DFT results

the gas-phase reaction MoH2Cp2 + Si(NH2)(OSiH3)3 → MoH2(NH2)Cp + Si(OSiH3)3(cyclo[CHCHCHCHCH]), second reactant: a molecular model of an amino group on oxide; surface modeled: silicon oxynitride by ωB97M-V//ωB97X-D3(BJ) (remark: another of the model's groups binds in the highest saddle, which may lie too low) → Eckart κ(T) for the highest transition state at T = 100 °C 1, Eckart κ(T) for the highest transition state at T = 200 °C 1, Eckart κ(T) for the highest transition state at T = 300 °C 1, Eckart κ(T) for the highest transition state at T = 400 °C 1